| Formula | Symmetry | System | Functional | Remark | Substitution energy [eV] |
|---|---|---|---|---|---|
| Ba2GaAl | R3m | Ga-site Cu, 1 in every 7 substituted | r2SCAN | - | 1.26 |
| Mg3HgZn2S6 | Cm | Mg-site In (site 2 of 3), 1 in every 9 substituted | HSE06 | - | 3.23 |
| TiV | P4/nmm | Ti-site Zr, 1 in every 16 substituted | r²SCAN+SOC | - | 0.19 |
| CaNi4AsP2 | P4/mmm | P-site S, 1 in every 8 substituted | HSE06 | - | 0.19 |
| GaSF | - | Cd substituting for Ga in a sheet, 1 in 12 | r2SCAN | - | 3.12 |
| MgZrRh | Pnma | Rh-site Cu, 1 in every 8 substituted | optB88-vdW | doubtful: it includes the strain energy of another functional's geometry | 1.42 |
| Ba3CaPd | R-3m | Ca-site Ti, 1 in every 7 substituted | PBEsol | - | 2.76 |
| Ir7Co | Fm-3m | Co-site Rh, 1 in every 4 substituted | HSE06 | doubtful | 0.84 |
| LaScC | Pmmn | Y substituting for La, 1 in 12 | SevenNet-l3i5 (machine-learned potential) | doubtful: it relaxed to a cell whose proportions differ from the given one's by over 8% | 0.01 |
| Cr3Si-type V3Pt | - | Pt-site Ga, 1 in every 8 substituted | HSE06 | - | 0.48 |
| D019 MoCo3 | P63/mmc | Ir substituting for Mo, 1 in 6 | LDA | doubtful: it includes the strain energy of another functional's geometry | 0.96 |
| Ga3Al3P2As4 | Pmm2 | Ge substituting for Ga (next to 3 As and 1 P), 1 in 6 | rSCAN | doubtful: it includes the strain energy of another functional's geometry | 1.79 |
| tetragonal scheelite BiVO4 | I41/a | P substituting for Bi, 1 in 4 | optB88-vdW | doubtful: it includes the strain energy of another functional's geometry | 1.58 |
| kutnohorite CaMnC2O6 | - | Ca-site Ag, 1 in every 4 substituted | PBEsol | - | 6.58 |
| Chevrel-phase Mo3Te4 | - | Mo-site Bi, 1 in every 12 substituted | AM05 | doubtful: it includes the strain energy of another functional's geometry | 2.50 |
| Cu2NiZnTe4 | I-42m | Te-site Se, 1 in every 16 substituted | MS0 | doubtful: it includes the strain energy of another functional's geometry | -0.18 |
| AuAgSn4 | C2/m | Sn-site Ge, 1 in every 16 substituted | PBEsol | - | 0.40 |
| Ag2ZnSnSTe3 | Cm | Te-site I (site 2 of 2), 1 in every 12 substituted | r2SCAN | - | 0.02 |
| Hf2PtAl2 | P4/mbm | Al-site Zn, 1 in every 16 substituted | r2SCAN | - | 0.72 |
| wolframite-type indium orthovanadate | P2/c | In-site Be, 1 in every 4 substituted | PBEsol | - | 0.18 |
| Ta3Mo3CN3 | P4mm | Mo-site vanadium (next to 2 N), 1 in every 12 substituted | r²SCAN+SOC | doubtful: it includes the strain energy of another functional's geometry | -0.37 |
| Ga7As5Sb2 | Cm | Sb-site Si (site 1 of 2), 1 in every 6 substituted | SG4 | - | 0.32 |
| MgZr4Se8 | C2/m | Se-site S (site 1 of 3), 1 in every 16 substituted | PBEsol | - | -0.38 |
| Ti5Si4 | P4_12_12 | Ti-site Hf (14-fold site), 1 in every 20 substituted | PBEsol | - | 0.47 |